First-principles data

When cubic gadolinium digermanate (compare: structure) is calculated with LDA against the same structure relaxed again, the LDA energy relative to the lower-energy structure reported for its trial is -52 meV atom⁻¹.